rhombohedral Mo2O3 in R-3c, #167 was studied in Boltzmann equation in r2SCAN+U, where its relative contribution of phonon coherences to the lattice thermal conductivity at 300 K (BTE, r2SCAN+U) equals 0.84 % and its average phonon linewidth-to-frequency ratio at 300 K from the Boltzmann transport equation with r2SCAN+U equals 0.82 %. Within Boltzmann equation in r2SCAN+U, tetragonal CaWO4 in I41/a, #88 is found to have a relative contribution of phonon coherences to the lattice thermal conductivity at 300 K (BTE, r2SCAN+U) of 13.33 %, a ratio of maximum to minimum directional lattice thermal conductivity at 300 K from the Boltzmann transport equation with r2SCAN+U of 1.12, a r2SCAN+U BTE phonon thermal conductivity κ_ph in the direction of poorest heat conduction at 300 K of 2.56 W/mK, an average phonon linewidth-to-frequency ratio at 300 K from the Boltzmann transport equation with r2SCAN+U of 2.82 % and an average lattice thermal conductivity at 300 K from the Boltzmann transport equation with r2SCAN+U of 2.77 W/mK. In experiments on it, the thermal conductivity is 4.6 W/(m K) (single crystal). tetragonal SrPrCoO4 in I4mm, #107 was studied in Boltzmann equation in r2SCAN+U, where its relative contribution of phonon coherences to the lattice thermal conductivity at 300 K (BTE, r2SCAN+U) equals 3.89 %, its ratio of maximum to minimum directional lattice thermal conductivity at 300 K from the Boltzmann transport equation with r2SCAN+U equals 1.09, its r2SCAN+U BTE phonon thermal conductivity κ_ph in the direction of poorest heat conduction at 300 K equals 7.44 W/mK, its average phonon linewidth-to-frequency ratio at 300 K from the Boltzmann transport equation with r2SCAN+U equals 2.14 % and its average lattice thermal conductivity at 300 K (r2SCAN+U) equals 7.90 W/mK. NiSb2O4 in P42/mbc was studied in Boltzmann equation in r2SCAN+U+rVV10, where its relative contribution of phonon coherences to the lattice thermal conductivity at 300 K (BTE, r2SCAN+U) equals 13.00 % and its average phonon linewidth-to-frequency ratio at 300 K from the Boltzmann transport equation with r2SCAN+U equals 2.30 %.